Computed values

## alpha-KrF2 (space group I4/mmm), at a pressure of 2 GPa
HSE06+D3 results
relative volume change: -13.28 %

## Sr2Pd4As3 (strontium palladium arsenide) (space group I-4m2), at a pressure of 2 GPa
r2SCAN results
relative volume change: -2.034 %

## Zr2CuAsP (space group P3m1), at 7.5 GPa
r2SCAN results
remark: doubtful: the cell may not be fully relaxed
relative volume change: -4.985 %

## Ga4Si2TeSe (space group I-4), at a pressure of 4 GPa
HSE06 results
relative volume change: -5.740 %

## Sr-Au-Zn compound SrAu5Zn (space group I-4m2), at a pressure of 10 GPa
r2SCAN results
relative volume change: -7.492 %

## C3H12AlN (space group R3m), at 1 GPa
HSE06+D3 results
remark: doubtful: two programs disagree under rVV10
relative volume change: -7.967 %

## CaCoSb2 (calcium cobalt antimonide) (space group P4/nmm), at a pressure of 8 GPa
PBEsol results
relative volume change: -10.77 %

## In4SeS (space group R-3m), at a pressure of 4 GPa
r2SCAN results
relative volume change: -9.094 %

## Ge3Si2C (space group P3m1), at a pressure of 4 GPa
r2SCAN results
relative volume change: -3.853 %

## ZrMoCN (space group R3m), at a pressure of 6 GPa
r2SCAN results
relative volume change: -2.015 %

## Na3InCl6 (space group R3), at 4 GPa
HSE06 results
relative volume change: -11.97 %

## Si9C7 (space group R3m), at a pressure of 2 GPa
r2SCAN+rVV10 results
relative volume change: -1.698 %

## PICl6 (space group P-421m), at 8 GPa
HSE06+D3 results
relative volume change: -31.12 %

## Ti3TaTl2C2 (titanium tantalum thallium carbide) (space group P3m1), at a pressure of 1.5 GPa
r2SCAN results
relative volume change: -1.013 %

## MgHg2Be2Te5 (space group R3m), at 1 GPa
r2SCAN results
relative volume change: -2.121 %

## Pb7STe6 (space group R-3m), at 8 GPa
r2SCAN results
relative volume change: -12.63 %